C16H11N3 [P-1] (at 1 GPa) was studied in HLE16 (remark: doubtful), where its average electron effective mass equals 9.28 m0.
Within r2SCAN+D3(BJ), ScSiSe3 [R-3] is found to have a direction-averaged hole mass m$_h$ (harmonic mean) of 2.163 m0.
Within r2SCAN, Au$_3$Pd$_7$ [#12] is found to have a volume per atom of 15.7 Å³/atom.
Within mBEEF, MnGa$_2$Al$_6$ [#189] (-2% uniaxial strain parallel to [0001]) is found to have a D(E) averaged from about 0.2 eV below to about 0.2 eV above E$_F$ of 0.284 states/eV per atom, a strain energy E$_s$ of 1.218 meV/atom and a uniaxial stress (tension positive) of -2.135 GPa.
Within r2SCAN+D3(BJ)-ATM, C$_4$HN$_5$ [#14] (+1% uniaxial strain parallel to [100]) is found to have a calculated direct gap E$_g$,dir of 4.272 eV.
Within PBEsol+D3(BJ), GaBiSe$_2$Te [#156] ((0001) in-plane biaxial strain of +1.6%, no out-of-plane cell relaxation) is found to have a D(E) averaged from about 0.2 eV below to about 0.2 eV above E$_F$ of 0.072 states/eV per atom.
B$_4$Al$_2$PSb$_5$ [#156] was studied in r2SCAN, where its volume per atom equals 20.3 Å³/atom.
Within PET-OMat-S (machine-learned potential), ScVNO [#123] is found to have a volume per atom of 11.1 Å³/atom.
Li$_8$ZrSnO$_8$ [#38] was studied in LDA (remark: doubtful), where its direction-averaged hole mass m$_h$ (harmonic mean) equals 4.946 m0.
A 2D form of PtVSe2Te2 was studied in r2SCAN, where its D(E) averaged from about 0.2 eV below to about 0.2 eV above E$_F$ equals 0.279 states/eV per atom, its near-E$_F$ spin polarization equals 32.30 % and its maximum site-projected spin moment equals 1.392 μ_B.
Within TASK, Cu$_2$CdSiSSe$_3$ [#8] is found to have a direction-averaged hole mass m$_h$ (harmonic mean) of 0.544 m0.
Within r2SCAN, Sr$_2$SnPbO$_6$ [#12] is found to have a volume per atom of 14.1 Å³/atom.
Within EAM (force field), CoAgAl$_5$ [#160] (remark: doubtful: it relaxed to a cell whose proportions differ from the given one's by over 8%) is found to have a volume per atom of 15.8 Å³/atom.
ScB$_2$C [#51] was studied in PBEsol, where its volume per atom equals 9.5 Å³/atom.
Within LDA, ordered Zr$_{0.5}$Ti$_{0.5}$S$_2$ [#12] is found to have a volume per atom of 19.2 Å³/atom.
ZrPd$_5$Ga [#123] (+2% uniaxial strain parallel to [001]) was studied in AM05, where its D(E) averaged from about 0.2 eV below to about 0.2 eV above E$_F$ equals 0.187 states/eV per atom.
TiMo3 [R-3m] (-1.5% biaxial strain in the (11-20) plane) was studied in SevenNet-0 (machine-learned potential), where its volume per atom equals 15.9 Å³/atom.
TaNi$_3$AlGa [#99] was studied in PET-OMat-S (machine-learned potential), where its E$_f$ equals -0.41 eV atom⁻¹.
Within MACE-MPA-0 (machine-learned potential), AuAl$_8$ [#139] is found to have a compression modulus of 86 GPa.
Mg2MnCdSeTe3 [Pm] (on the lattice of Mg2CdHgSeTe3) was studied in r2SCAN, where its magnetic moment per atom equals 0.62 μB/atom.
MoNi8 [I4/mmm] was studied in EAM (force field) (remark: without LO-TO splitting), where its ω$_{max}$(Γ) equals 281 1/cm.
Within rVV10, RhTeBr [#160] is found to have an E$_f$ of -0.54 eV atom⁻¹.
Ca$_2$ScNbO$_6$ [#225] was studied in PBEsol (remark: without LO-TO splitting), where its ω$_{max}$(Γ) equals 892 1/cm.
Cu$_4$Zn$_2$SiGeS$_8$ [#38] was studied in HSE12s, where its calculated bandgap energy equals 2.13 eV.